[PET-MAD-S 1.6 (machine-learned potential)] Zr6AlSn in Pm-3, neutral Sn vacancy, 32-atom cell, from the pure elements: defect formation energy = 4.01 eV
[PBE+D3(BJ)] SnCuO2 in P4mm, isolated sheet, number of layers: 4: computed band gap = 0.00 eV
[PET-OMat-S (machine-learned potential)] Cu4AgCo2 in C2/m: energy of formation = 0.18 eV per atom
[PBEsol] VTaCdO6 in Cm, (010) facet, 5.5 Å thick film: mean distance to the nearest neighbour = 1.817 Å, distance between the film's outermost nuclei = 5.682 Å, shortest distance between two atoms = 1.637 Å
[PBEsol] rutile VO2, (001) facet, 7.0 Å thick film: surface energy = 1.45 J/m²
[SCAN] GeSiO4 in Cmmm, neutral vacant Ge site, 24-site supercell: net spin moment of the cell = 3.986 μB, largest spin moment on one atom = 0.432 μB
[PBEsol] wurtzite InP in P63mc, (10-10) surface, 14.5 Å film: ionization potential = 5.16 eV [expt.: InP (phase not stated): ionisation energy 5.69 eV (photothreshold)]
[SevenNet-0 (machine-learned potential)] CdZn2S2Se in Imm2: volume = 23.2 Å³ per atom